FeIn4Si5 in P3m1, #156 by r²SCAN -> volume 20.9 Å3/atom
AlIr(OH)6 in P21, #4 by r²SCAN -> volume 7.1 Å3/atom
ordered W0.5Mo0.5N2 in Pmma, #51 by r²SCAN -> volume 9.5 Å3/atom
Mg2Ga2PN5 in Pc, #7 by r²SCAN+rVV10 -> volume 11.0 Å3/atom